BaBC7 (Amm2, #38); GGA-PBEsol; ρ_calc 3.289 g/cm^3; average nearest-neighbour interatomic distance 1.618 Å; length of lattice vector a 5.275 Å; lattice constant b 5.062 Å; c 8.779 Å; mean bond length between the Ba site and its 12 nearest neighbours 3.022 Å